Simulation summary

According to PET-MAD (a learned potential), a Σ11(113) Mo GB with C inserted interstitially at position 1 has a GB segregation energy E_seg per defect of -2.41 eV and a volume expansion per unit boundary area of 0.277 Å. According to PET-MAD (a learned potential), a Σ11 CSL boundary in Cu with a (113) boundary plane has a GB energy of 0.344 J m-2 and a volume expansion per unit boundary area of 0.152 Å. At the HSE06 + spin-orbit coupling level, In_Ge at film site 11 of the a-Ti₀.₅₀(Si,Ge)0.50/Si₀.₅Ge₀.₅ contact (wide sample 4, neighbors: 4 Ti, 2 Ge, 1 Si) shows an E_seg (bulk → site) of -1.01 eV and a change in electron Schottky barrier height of 0.0204 eV. At the OrbMol (a learned potential, on PBE0 structures) level, the insertion of Al(OH) into the H₃Si–F bond shows an entrance-channel well depth of 12.79 kJ mol⁻¹, an energy of the insertion transition state relative to the free reactants of 69.80 kJ mol⁻¹ and a reaction energy E_rxn of -120.25 kJ mol⁻¹. According to PET-MAD (a learned potential, unrelaxed), a-Ti₀.₅₀Si₀.₅₀/Si (contact sample 3, dopant: P_Si, plane 5, site 1, NN: 4 Si) has an E_seg (bulk → site) of 0.195 eV. According to HSE06 + spin-orbit coupling, Si₀.₅Ge₀.₅ contacted by amorphous Ti₀.₅₀(Si,Ge)0.50 (sample 13) with Ga in place of Ge at site 3 of plane 5 (neighboring atoms: 1 Ge, 3 Si) has an E_seg (bulk → site) of -0.267 eV and a change in electron Schottky barrier height of 0.701 eV. According to PET-MAD (a learned potential), a Σ3 twist (110) grain boundary in Mo with O in hole 1 and O in hole 2 has a GB segregation energy E_seg per defect of -2.23 eV, a GB energy of -2.73 J m-2 and a volume expansion per unit boundary area of 0.632 Å. At the PET-MAD (a learned potential) level, oxygen migration via Si³⁺–Si³⁺–O in model B of the Si(001)/SiO₂ interface (entry 1, d(Si–Si) = 2.26 Å, ∠Si–O–Si = 123°) at a strain of -6.0% shows a reaction energy of the hop of 6.57 eV and an activation barrier E_a for the diffusion jump of 6.83 eV. At the PET-OMATPES (a learned potential) level, a Σ5(310) grain boundary in Co, second form, with S in hole 1 and B in hole 2 shows a GB segregation energy E_seg per defect of -1.61 eV, a GB energy of -0.874 J m-2 and a volume expansion per unit boundary area of 1.18 Å. At the LDA (SIESTA, unrelaxed, minimal basis) level, a Σ9(114) grain boundary in Ir with its roomy atom taken out and its tight atom taken out, in a 2-fold cell shows a specific grain boundary resistance of 0.4319 fΩ m². At the PET-MAD (a learned potential) level, N hopping along Si³⁺-O-Si⁴⁺ at a Si(110)/SiO2 interface, model A (across 19: Si-O-Si 143°) at -1.2% strain shows a reaction energy of the hop of -0.341 eV and an activation barrier E_a for the diffusion jump of 0.0566 eV. According to r²SCAN (VASP, relaxed), a-Ni₀.₅₀Si₀.₅₀/Si (contact sample 4, dopant: Sn_Si, plane 4, site 3, NN: 4 Si) has an E_seg (bulk → site) of -0.0387 eV, a change in electron Schottky barrier height of -0.0189 eV and a volume change on adding the dopant of 7.19 Å³. At the LDA (CP2K, on a learned potential's structure) level, the Ru(202̄3) GB with O_i at site 3 shows a specific grain boundary resistance of 0.8704 fΩ m². At the kinetic Monte Carlo on r²SCAN (VASP, hop ceiling: 10) level, oxygen on Rh(111), after 30 L of O2 at 600 K shows an oxygen coverage of 0.41 ML. According to HSE, B hopping along Si⁴⁺-O-Si⁴⁺ in amorphous SiO2, model G (across 1: Si-O-Si 117°) has a formation energy E_f relative to the atom in bulk crystalline Si of 2.30 eV, a reaction energy of the hop of 0.427 eV and an activation barrier E_a for the diffusion jump of 1.49 eV. According to PET-MAD (a learned potential, unrelaxed), Sb for Si in plane 1 (site 1, with 4 Si as neighbours) at a contact of amorphous Ti0.50Si0.50 on Si, sample 19 has an E_seg (bulk → site) of -0.0753 eV. At the CCSD(T) at the basis limit level, H₂FSi-OCH₃ reacting with HF + CH₃OH shows a barrier of -0.238 eV and an E(products) − E(reactants) of -0.311 eV. At the PET-MAD (a learned potential, grain ang: 18, relaxed ang: 13) level, a Σ3(111) grain boundary in W with H in hole 1 shows a GB segregation energy E_seg per defect of -0.963 eV and a volume expansion per unit boundary area of 0.401 Å. At the CCSD(T) at the basis limit level, COF₂ elimination from H₂(H₃SiO)Si–OCF₃ shows a barrier of 1.481 eV and an E(products) − E(reactants) of -0.097 eV. At the r²SCAN level, Se for Si in the film (site 1, with 4 Ti and 3 Si as neighbours) at a contact of amorphous Ti0.50(Si,Ge)0.50 on Si0.5Ge0.5, sample 4 shows a volume change on adding the dopant of 7.29 Å³, a remaining energy difference once the dopant is removed of 0.0010 eV and a magnitude of the residual volume change ΔV_res after dopant removal of 0.57 Å³. According to LDA (SIESTA, unrelaxed, minimal basis), a Σ7(123) grain boundary in W with O in hole 1 has a specific grain boundary resistance of 0.5255 fΩ m². According to PET-MAD (a learned potential), the Ir Σ3(111) grain boundary with S substituted at the loose site (2× supercell) has a GB segregation energy E_seg per defect of -1.21 eV and a volume expansion per unit boundary area of 1.19 Å. According to a tunnelling model on r²SCAN (VASP, relaxed, spin orbit: False), In for Si in plane 2 (site 3, with 1 Mo and 4 Si as neighbours) at a contact of amorphous Mo0.33Si0.67 on Si, sample 1 has a decimal logarithm of the specific contact resistivity in ohm cm² of -9.07. At the PET-MAD (a learned potential) level, oxygen on a monolayer of W on V on W(110) at -4.9% strain shows an E_ad of O at 1/4 ML coverage of -4.87 eV, an energy of adsorption of additional oxygen from 1/4 up to 1/2 monolayer coverage of -4.66 eV, a ΔE_ads(O, 1/2 → 1 ML) of -4.07 eV and a ν_⊥(O) at 1/4 ML of 543 cm-1.